Simulation summary

Crystal	System	Theory	Length of the new In-F bond in the product [Å]
hydroxylated bixbyite In2O3(111), with 3.4 bridging OH per nm²	etch step *In + *OH + HF(g) + NH3(g) → *In-F + H2O(g) + NH3(g) (HF turning OH into H2O, with NH3 as the proton's relay), 1.78 nm² cell	r²SCAN+rVV10	2.36